r²SCAN+rVV10, against HSE06's band edges gives C(i) in TlI-type tin monosulfide a position of the defect's donor level below E_CBM of 0.45 eV, an acceptor ionization energy of 0.12 eV and a trap depth of the deepest defect level, relative to the nearest band edge of 0.12 eV.

r²SCAN predicts that HfTa3N6 (P2_1/m) has a heat of formation of -1.39 eV atom⁻¹.

r²SCAN+U gives IrV3O9 (C2/c) a ρ of 4.07 g cm⁻³ and an E_compound − E_competing phases of 17 meV atom⁻¹.

the study of a defect (r²SCAN+rVV10, against HSE06's band edges) predicts that Ti on W's site in 2H-WS2 (P63/mmc) has a defect formation energy E_f (EF at midgap, most favorable chemical potentials) of 0.52 eV.

optB88-vdW predicts that IO3 (P-1) has a heat of formation of -0.19 eV atom⁻¹.

HSE06 predicts that Si2Se (Cmcm) has a calculated band-gap energy of 0.57 eV.

r²SCAN, harmonic gives Ir2Ge5 (C2/c) a lowest optical phonon frequency ω_opt(Γ) in r2SCAN (< 0 if imaginary) of 67 cm-1, a highest Γ-point phonon frequency without LO-TO splitting (r2SCAN) of 269 cm-1, a r2SCAN minimum phonon frequency ω_min over cell-doubling modes (< 0 if imaginary) of 40 cm-1, a r²SCAN minimum phonon frequency (negative if imaginary, otherwise set to 0) of 0 cm-1, a highest lattice vibrational frequency from the r2SCAN meta-GGA of 272 cm-1 and a centre of gravity of the r²SCAN vibrational density of states of 156 cm-1.

r²SCAN+rVV10 gives Sc11Ni4Cu9 (Cmmm) a magnetization M of 0.00 μ_B/atom.